First-principles data

* BaLa₄Ag₅ in P4/mmm, tetragonal: r2SCAN net magnetic moment μ 0.0 μB/atom
* Mg₂BN₂Cl in C2/c, monoclinic: HSE06 theoretical direct band gap 5.22 eV
* CuV₄O₁₁ in Cm, monoclinic, (100) surface plane: r2SCAN (remark: may be polar) surface energy γ 0.6 J m-2
* Ti₂MnCu in Fm3̄m, cubic, (221) surface plane, non-spin-polarized: r2SCAN surface energy γ 2.4 J m-2